Calculated properties

Within RPBE//r2SCAN+rVV10, the reaction O-H* + GeCl4 → O-GeCl3* + HCl (first ligand exchange) on α-cristobalite SiO$_2$(101) with a single-silanol surface concentration of 4.9 × 10¹⁴ cm⁻² (computational cell spanning 1.63 nm^2) (remark: r2SCAN+rVV10 missed its lab check on barriers; a higher saddle may lie on the way) is found to have an activation barrier (from the adsorbed state) of 1.07 eV, a transition-state energy (relative to the separated reactants) of 1.34 eV, a reverse barrier (from the adsorbed products) of 0.91 eV and an overall barrier (largest rise from any state to a later one, desorption included) of 1.34 eV.
Within HSE06-D3(BJ)//r2SCAN+rVV10, the reaction MoO2Cl2 → MoOCl2* + O* on Si(100)-(2×1) with two H per dimer, one on each dimer atom (1.18 nm² periodic slab model) (remark: r2SCAN+rVV10 missed its lab check on barriers; a lower, reacted state exists; a spin crossing wasn't calculated; a structure isn't fully relaxed; the path was followed in a higher electronic state) is found to have an activation barrier (from the adsorbed state) of 1.18 eV.